First-principles data

InGaZnO4 in a low-density amorphous state at 5.24 g/cm³, O atom (bonded to 1 In, 1 Ga and 1 Zn; 2.76 Å from the defect) at an O vacancy holding one H (charge +1; as H on metal; the missing O was bonded to 1 In, 2 Ga and 1 Zn; nearest metals Ga at 2.0 Å, Ga at 2.0 Å, Zn at 2.1 Å, In at 2.4 Å and Zn at 3.7 Å) by r2SCAN (remark: not checked against measurements; a learned potential made the glass; the structure isn't a minimum in HSE06; without the cell's charged background, about 0.2 eV higher per unit of positive charge; with the core hole its sign may differ) => O 1s binding energy shift in the initial-state approximation, relative to the O mean in the pristine film -0.27 eV, initial-state O 1s core-level shift (CLS) from the same atom's binding energy in the pristine structure 0.41 eV